{"compound": "tetragonal ordered Ge₀.₂₅Si₀.₇₅", "space_group": "P-4m2", "system": "tellurium-for-germanium substitution, an ordered alloy", "method": "r2SCAN", "d_min(Te–Si), q = 0 [Å]": 2.61, "Te off-site displacement, q = 0 [Å]": 0.13}